First-principles data

cubic intermetallic TmZn (Pm-3m) | DFT (PBEsol) | magnetic moment 0.67 μB/atom
CeNi2Ge2 (I4/mmm), (100) surface, 6.1 Å film | DFT (PBEsol) | magnetic moment 0.10 μB/atom
tetragonal intermetallic FeCo₂Zn(110) slab (P4/mmm), 4.0 Å film | DFT (PBE) | magnetic moment 1.45 μB/atom
CdI2-type FeBr₂, 2D form, 3 layers | rev-vdW-DF2 | magnetic moment 1.33 μB/atom
cubic Fe(111) slab (Im-3m), 12.7 Å film | DFT (PBEsol) | magnetic moment 2.13 μB/atom
L12 Ni₃Mn(111) slab (Pm-3m), 6.2 Å film | DFT (PBE) | magnetic moment 1.39 μB/atom
Fe3PtNi2 (Cmmm), (100) surface, 5.5 Å film | DFT-LDA | magnetic moment 1.79 μB/atom
orthorhombic intermetallic CoNiCu(100) slab (Imm2), 3.7 Å film | optB88-vdW | magnetic moment 0.82 μB/atom
triclinic intermetallic FePtPd (P1) | DFT (PBEsol) | magnetic moment 1.26 μB/atom
orthorhombic PbFe₂S₃ (lead iron sulfide) (Cmcm) | DFT (PBE) | magnetic moment 0.34 μB/atom
NbVSn2O8 (Immm) | DFT (PBEsol) | magnetic moment 0.16 μB/atom
CoFe (Cmmm) | DFT (PBEsol) | magnetic moment 2.14 μB/atom [measured: CoFe (ordered CsCl type, Pm-3m): saturation moment per atom = 2.5 μB (298 K, atomically ordered, approximate value)]